Task: estimate the r²SCAN result for a Ga atom (bonded to 4 O; 3.85 Å from the defect) at an O vacancy holding two H (charge 0; as two H on metals; the missing O was bonded to 1 Ga and 3 Zn; nearest metals Ga at 1.8 Å, Zn at 2.1 Å, Zn at 2.2 Å, Zn at 3.1 Å and Zn at 3.2 Å) in a-GaZnO (Ga:Zn = 1:2) (remark: not checked against measurements; a learned potential made the glass; includes a lasting rearrangement of the glass; with the core hole its sign may differ).
Answer: Ga 1s binding energy shift in the initial-state approximation, relative to the Ga mean in the pristine film 0.07 eV and change in the atom's initial-state Ga 1s binding energy on introducing the defect 0.08 eV